Simulation summary

crystal, symmetry, case, functional, result
monoclinic Hf₃VAlSi₃, #6, +2.4% uniaxial strain along [010], PET-OMat-S (machine-learned potential), E_strain 5.167 meV atom⁻¹; tension-positive uniaxial stress 4.076 GPa
m-hafnia, -, -2.25% biaxial strain in the (001) plane, PBEsol, E_strain 16.51 meV atom⁻¹; mean biaxial stress (tension positive) -10.30 GPa
epsilon-iron monosilicide, #198, "+1% biaxial strain in the (111) plane, other dimensions held", PBE, E_strain 3.454 meV atom⁻¹; mean biaxial stress (tension positive) 5.122 GPa
orthorhombic HfZrSi₂O₈, #21, +1% uniaxial strain along [100], r2SCAN, E_strain 0.690 meV atom⁻¹; tension-positive uniaxial stress 1.953 GPa
trigonal MgZnO₂, #156, "-2.4% uniaxial strain along [11-20], other dimensions held", rigid-ion Morse (force field), E_strain 4.190 meV atom⁻¹; tension-positive uniaxial stress -4.801 GPa
monoclinic Sc₂InN₃, #12, +1.5% uniaxial strain along [001], PBEsol, E_strain 2.459 meV atom⁻¹; tension-positive uniaxial stress 4.636 GPa
monoclinic CaCH₂O₃Cl, #12, -0.5% biaxial strain in the (001) plane, PET-OMat-S+D3(BJ) (machine-learned potential), E_strain 0.269 meV atom⁻¹; mean biaxial stress (tension positive) -0.732 GPa
wurtzite aluminium phosphide, #186, +2% biaxial strain in the (0001) plane, GFN1-xTB (tight binding), E_strain 7.760 meV atom⁻¹; mean biaxial stress (tension positive) 2.775 GPa
hexagonal Ru₃Co, #187, +2% biaxial strain in the (0001) plane, PET-OMat-S (machine-learned potential), E_strain 15.71 meV atom⁻¹; mean biaxial stress (tension positive) 9.267 GPa
orthorhombic CrGaF₅, #71, +3% biaxial strain in the (010) plane, SevenNet-0 (machine-learned potential), E_strain 17.26 meV atom⁻¹; mean biaxial stress (tension positive) 6.439 GPa
CdHgSTe, P3m1, +1.2% uniaxial strain along [0001], MACE-MPA-0 (machine-learned potential), E_strain 0.694 meV atom⁻¹; tension-positive uniaxial stress 0.584 GPa
trigonal Hg₂SSe, #156, -1.2% biaxial strain in the (0001) plane, MACE-MPA-0 (machine-learned potential), E_strain 1.899 meV atom⁻¹; mean biaxial stress (tension positive) -0.880 GPa
tetragonal Ni₅Pd₃, #139, "+1% biaxial strain in the (001) plane, other dimensions held", MACE-MPA-0 (machine-learned potential), E_strain 3.050 meV atom⁻¹; mean biaxial stress (tension positive) 3.724 GPa
tetragonal FePtNi₆, #123, -1.5% uniaxial strain along [001], EAM (force field), E_strain 0.640 meV atom⁻¹; tension-positive uniaxial stress -1.172 GPa
tetragonal CaSn₂ZnO₄, #107, -2% biaxial strain in the (001) plane, PET-OMAD-S+D3(BJ) (machine-learned potential), E_strain 6.055 meV atom⁻¹; mean biaxial stress (tension positive) -2.982 GPa
hexagonal tin carbide, #186, -1.5% uniaxial strain along [1-100], PET-OMat-S (machine-learned potential), E_strain 2.625 meV atom⁻¹; tension-positive uniaxial stress -3.437 GPa